Computed values

| crystal | space group | system | functional | remark | result |
|---|---|---|---|---|---|
| substitutional Bi on the W site in amorphous W4N | - | site-averaged | RPBE on r2SCAN geometries | not checked against measurements; a learned potential made the glass | substitutional defect formation energy (bulk Bi and bulk W reservoirs) 2.74 eV |
| bare Cu(110) | - | ordered monolayer of the carboxylic acid C19H38O2 (R-COOH → RCOO* + ½ H2, R = octadecyl), 4.46 molecules per nm², 2 per cell | r2SCAN+rVV10 on rev-vdW-DF2 geometries | not checked against measurements; a thicker slab binds a little more weakly | ΔE_rxn per molecule (vs uncoated surface + gas, negative if favourable) -2.90 eV |
| Ge(111), with one H on each top Ge atom | - | ordered monolayer of the alkene C14H28 (Ge-H* + R-CH=CH2 → Ge-CH2CH2R*, R = dodecyl), 3.61 molecules per nm², 1 per cell | rev-vdW-DF2 | this kind of calculation missed its lab check; such changes were mostly too negative | ΔΦ (vacuum level shift, no band bending) -0.72 eV |
| HfB2 | P6/mmm | Fe migration by the vacancy mechanism, on Hf's site, paired with a vacancy of Hf, rich limits set by the pure elements or spontaneous vacancies, ignoring other compounds | optB86b-vdW on r2SCAN geometries | the same calculation in r2SCAN missed its lab check; may not be converged with the cell's size; an upper bound; diffusion in real samples may be far faster | Q with thermal equilibrium vacancies (Hf-rich limit) 9.71 eV; Q with thermal equilibrium vacancies (B-rich limit) 6.58 eV |
| an O vacancy with added H near the interface of amorphous Al2O3 on amorphous SiO2 | - | 2.1 Å into the amorphous Al2O3 from interface 1 | HISS | one site in one model; a metastable level in HSE06; the defect moves or rebonds away from this site; includes a wider rearrangement of the stack; the same calculation in HSE06 missed its lab check | 0/-1 CTL referenced to the VBM of amorphous Al2O3 4.33 eV |
| 3C-silicon carbide | - | missing Si atom next to a substitutional P impurity at the Si site, ground-state configuration along the migration path | DFT-PBEsol | a rival form or path lies close; not checked against measurements | minimum principal component of the elastic dipole tensor for q = 0 (positive = expansive) -33.1 eV; median of the three elastic dipole tensor eigenvalues for the defect with charge 0 (positive when the crystal tends to expand) -8.5 eV; elastic dipole tensor, max. principal value (q = 0, > 0 for expansion) 0.8 eV |
| gallium nitride | - | Be interstitial next to a substitutional As impurity at the N site, charge +2, Cs symmetry, local vibrational mode: the 7th highest of 7, mostly of atoms other than the defect's Be, in a phonon gap | DFT-r2SCAN | - | fractional contribution to the mode kinetic energy from an As atom in the neighbourhood of the defect 0.47; fraction of the mode's kinetic energy on a Ga atom 2.59 Å from the defect's Be atom (larger fraction of 2 such atoms) 0.26; lesser of the fractional contributions to the mode kinetic energy from the 2 Ga neighbours 2.59 Å away from the Be of the defect 0.16 |
| In-Ga-O in the amorphous phase (In:Ga at. ratio 1:1) | - | O atom (of a hydroxyl; neighbours Ga at 2.10 Å (which has 5 O), In at 2.19 Å (6 O), In at 2.28 Å (6 O); H at 0.975 Å; 0.98 Å from the defect) at interstitial H (charge +1; as a hydroxyl; nearest metals In at 2.5 Å, Ga at 2.7 Å, In at 2.7 Å, In at 2.8 Å and Ga at 2.9 Å) | DFT-r2SCAN | such values missed their lab check; a learned potential made the glass | electric quadrupole coupling constant C_Q of the O-17 nucleus -5.35 MHz; asymmetry parameter η of the electric field gradient tensor 0.61 |
| a free-standing (010) film of 6 cation layers cut from polar orthorhombic (Pca21) HfO2 | - | polar axis c, with 1 × (O added as a peroxide) on each face per 26 Å² cell | HSE06 on r2SCAN+rVV10 geometries | not checked against measurements; the bare film is only metastable | chemisorption energy per O from O2 as a peroxo species on the bare film (negative when favoured) 0.224 eV; ionisation energy minus that of the adsorbate-free film (taken from the bulk valence band edge, mean of both sides) 0.00 eV |
| Si2N2O on Si(001) | - | Si atom (bonded to 2 O at 1.62 to 1.66 Å, 1 N at 1.73 Å and 1 Si at 2.59 Å; 1.3 Å from the defect's centre; 3.3 Å into the amorphous Si2N2O from the interface) at an O vacancy (charge 0; 2.8 Å into the amorphous Si2N2O from the interface) in a stack | r2SCAN ΔSCF on HSE06 geometries | atoms' shifts narrowly missed their lab check; one small model of the interface; the frozen core made Si's shifts 12% too large in test molecules; includes this model's interface dipole | binding-energy shift of the Si 2p photoemission line from its mean position in the defect-free Si interior 2.52 eV |
| a-In–Ga–Zn–O with cation ratio In:Ga:Zn = 2:1:3 | - | O atom (neighbours Zn at 2.00 Å (which has 4 O), Zn at 2.02 Å (4 O), Zn at 2.07 Å (4 O), In at 2.12 Å (4 O); 2.32 Å from the defect) at an O vacancy (charge +2; the missing O was bonded to 2 In and 1 Zn; nearest metals Zn at 2.1 Å, In at 2.4 Å, In at 2.8 Å, Zn at 3.1 Å and Zn at 3.1 Å), broadening = 1 eV, energy calibrated to expt. ZnO peak | LAK with a full core hole on r2SCAN geometries | such values missed their lab check; a learned potential made the glass; includes a lasting rearrangement of the glass | O K-edge onset energy (σ = 0.25 Mb) 531.80 eV; O K-edge absorption centroid position in the 528–548 eV window 538.03 eV; O K-edge NEXAFS peak position (1st of 3) 535.1 eV; photon energy of O K-edge absorption peak 2 of 3 537.2 eV; O K-edge photoabsorption peak location (no. 3 of 3) 542.9 eV |
| TiSi | Pnma | free-standing 1.95 nm thick (100) film, 24 atomic layers, both faces Ti-terminated and cut 0.86 Å above the next Si layer | PBEsol on rescaled r2SCAN geometries | this method missed its lab check on elements' work functions | WF 2.99 eV |
| gas-phase electron-impact dissociative ionization e + PH2(NiPr2) → PH2⁺ + NiPr2 + 2e | - | - | CCSD(T)//ωB97X-D3(BJ) | not checked against measurements | 0 K thermochemical threshold energy 12.51 eV |
| N on O's site near the interface of amorphous HfO2 on amorphous InGaZn4O7 | - | 6.5 Å into the amorphous InGaZn4O7 from interface 2, at a site bonded to 1 Ga + 1 In + 2 Zn | TASK | one site in one model; a metastable level in HSE06; the glass itself may hold the carrier; the same calculation in HSE06 missed its lab check | 0/-1 CTL referenced to the VBM of amorphous InGaZn4O7 0.69 eV |
| IrO2 | P42/mnm | rutile-type structure, in shear on (110) along [001], other stresses relaxed | DFT-r2SCAN | past the first instability in r2SCAN | strain along the plane normal under 31.5% shear 3.1 %; strain along the plane normal under 33.9% shear 4.1 %; strain along the plane normal under 35% shear 4.7 %; strain along the plane normal under 36.8% shear 5.8 %; strain along the plane normal under 38.5% shear 28.4 % |
| hydroxylated α-Al2O3(0001), with 15.3 bridging OH per nm² | - | C atom (bonded to 2 H, N and C) of intact adsorbed AlH3(NEtMe2), coverage 0.73 per nm² | r2SCAN on r2SCAN+rVV10 geometries | - | Bader charge on C in the ground state 0.30 e; Bader atomic charge q(C) in the core-hole final state, hole charge counted -0.78 e; change in adsorbate Bader electron population from the ground state to the core-hole state (overestimates electron transfer) 0.07 |
| near-interface Si dangling bond with three Si back-bonds at HfO2/Si(001) | - | 0.7 Å into the Si from interface 2, the lower (001) face of Si against HfO2, total charge 0, reaction: Si-H + HF → Si-F + H2 | RPBE | one path at one site in one model; not checked against measurements | barrier for the forward reaction 1.48 eV; barrier height for the reverse reaction 2.10 eV; energy of reaction (final minus initial state) -0.62 eV |
| adlayer of dmap on Ni/Si-terminated NiSi(010) (axes b < a < c) | - | 1.73 nm² cell, dmap: 1-dimethylamino-2-propoxide | optB88-vdW//rev-vdW-DF2 | not checked against measurements | average formation energy per adsorbate at a coverage of 0.6 nm⁻², relative to gas-phase CH4, H2O, NH3 and H2 2.06 eV; average formation energy per adsorbate at a coverage of 1.2 nm⁻², relative to gas-phase CH4, H2O, NH3 and H2 2.04 eV; average formation energy per adsorbate at a coverage of 1.7 nm⁻², relative to gas-phase CH4, H2O, NH3 and H2 2.30 eV; average formation energy per adsorbate at a coverage of 2.3 nm⁻², relative to gas-phase CH4, H2O, NH3 and H2 2.45 eV; average formation energy per adsorbate at a coverage of 2.9 nm⁻², relative to gas-phase CH4, H2O, NH3 and H2 2.65 eV; average formation energy per adsorbate at a coverage of 3.5 nm⁻², relative to gas-phase CH4, H2O, NH3 and H2 2.83 eV |
| the reaction OCCH2CO* → CH2CO* + CO* on Ir(100) | - | - | rev-vdW-DF2 | not checked against measurements | reaction energy at infinite separation of the adsorbed species -1.11 eV |
| Ga-Zn-O in the amorphous phase (Ga:Zn at. ratio 2:1) | - | O atom (bonded to 2 Ga and 1 Zn at 1.87 to 2.02 Å) (the lower in coupling of 2 such), pristine structure from quench run 8 | DFT-r2SCAN | such values missed their lab check; a learned potential made the glass; the sign means little, as η is near 1 | electric quadrupole coupling constant C_Q of the O-17 nucleus 3.31 MHz; asymmetry parameter η of the electric field gradient tensor 0.95 |
| complex between the products ZrH3Cl and HCl of the gas-phase ZrH2Cl2 + H2 protolysis | - | singlet spin state | PBE0-D3(BJ)//ωB97X-D3(BJ) | not checked against measurements | enthalpy at 298 K with respect to the infinitely separated reactants 173.2 kJ mol⁻¹ |
| gallium phosphide | - | substitutional Sn impurity at the P site, charge 0, spin 1/2, about C1 symmetry, nucleus: Ga with 3 P at 2.35 to 2.36 Å and 1 Sn at 2.52 Å, 2.52 Å from the atom with the most spin | DFT-HSE06 | the isotropic part lacks core polarization | ⁶⁹Ga isotropic hyperfine coupling -44.9 MHz; Ga-69 dipolar hyperfine constant A_dip (A∥ = A_iso + 2A_dip) -0.50 MHz |
| Ge_db + H (site back-bonded to three Ge) near the interface of a GeO2 film on a Ge(001) substrate | - | in the germanium, 1.4 Å away from interface 2 | HISS | one site in one model; a lower structure may be missing; not checked against measurements | energy released on binding a free H atom, with the defect in charge state 0 both before and after 2.95 eV; binding energy referenced to a single H atom in vacuum (p-type limit with EF at the Ge VBM, positive for exothermic binding) 2.95 eV; energy required to remove H as a free atom with EF at the center of the Ge bandgap 2.84 eV; binding energy relative to an isolated H atom with the Fermi level at the Ge conduction band minimum (positive = bound) 2.38 eV |
| a-In–Ga–Zn–O with cation ratio In:Ga:Zn = 5:1:6 | - | O atom (bonded to 3 In and 1 Zn; 3.84 Å from the defect) at interstitial H (charge -1; as a hydroxyl; nearest metals Zn at 2.4 Å, Zn at 2.4 Å, Zn at 2.4 Å, Ga at 2.6 Å and In at 2.7 Å) | HSE06 on r2SCAN geometries | such values missed their lab check; a learned potential made the glass; it may ionize in a larger cell; metals trap two of the electrons, and in HSE06 such forms are almost never as stable as charge +1; includes a lasting rearrangement of the glass; the sign means little, as η is near 1 | electric quadrupole coupling constant C_Q of the O-17 nucleus 2.24 MHz |